SnSiGe8C2 [Cm], +1.6% (010) biaxial strain, out-of-plane dimension fixed / GFN1-xTB (tight binding) / density of states within about 0.4 eV of the Fermi level 0.355 states/eV per atom / energy relative to the unstrained cell 6.132 meV/atom / mean in-plane stress, positive in tension 2.873 GPa
Sn5Si6 [C2/c] / PBEsol / density of states within about 0.4 eV of the Fermi level 0.462 states/eV per atom
T2-Mo5B2Si / LDA / density of states within about 0.4 eV of the Fermi level 0.606 states/eV per atom
Al5InN5Sb [P3m1], +2% equibiaxial strain in (0001) / PBE+D3(BJ) / density of states within about 0.4 eV of the Fermi level 0.134 states/eV per atom